formula, space group, functional, electron effective mass [electron masses]
SnV2Br6, C2/m, r²SCAN+U+rVV10, 1.70
BaSr2ZnO4, Cmcm, r2SCAN meta-GGA, 0.47
AcCuIrO5, P-1, r2SCAN meta-GGA, 4.20
K2Mg3SiAs4, C222, r²SCAN+rVV10, 0.46